DFT results

1. A15 SnTa3: vdW-DF3-opt1 (remark: doubtful: it includes the strain energy of another functional's geometry) formation energy from the elements 0.0 eV atom⁻¹
2. Ca4PdS6 (R-3c): SevenNet-l3i5+D3(BJ) (machine-learned potential) formation energy from the elements -1.6 eV atom⁻¹
3. Ga2ZnMg6 (No. 189): MS2 (remark: doubtful: it includes the strain energy of another functional's geometry) formation energy from the elements -0.1 eV atom⁻¹
4. carbon dioxide (No. 62): DFT-LDA (remark: doubtful: it includes the strain energy of another functional's geometry) formation energy from the elements -1.4 eV atom⁻¹
5. copper aluminum telluride (No. 31): r2SCAN meta-GGA formation energy from the elements -0.4 eV atom⁻¹
6. NbTiC (No. 164), ordered, space group P-3m1, 12% unlike pairs: DFT (PBEsol) formation energy from the elements -0.6 eV atom⁻¹
7. ScSbLa2O6 (No. 146): MACE-MPA-0 (machine-learned potential) formation energy from the elements -3.0 eV atom⁻¹
8. rhombohedral NiLa2MnO6 (R-3): HSE06 hybrid DFT formation energy from the elements -2.7 eV atom⁻¹
9. Ti2Nb2WRu3 (I4mm): r2SCAN meta-GGA formation energy from the elements -0.5 eV atom⁻¹
10. SnPdAg2 (No. 156): r2SCAN meta-GGA formation energy from the elements 0.0 eV atom⁻¹
11. Al7P4Sb3 (R3m): r2SCAN meta-GGA formation energy from the elements -0.4 eV atom⁻¹
12. MnTa2S2Se4 (No. 156), spin-polarized, FM: r²SCAN+rVV10 (remark: doubtful: it includes the strain energy of another functional's geometry) formation energy from the elements -0.8 eV atom⁻¹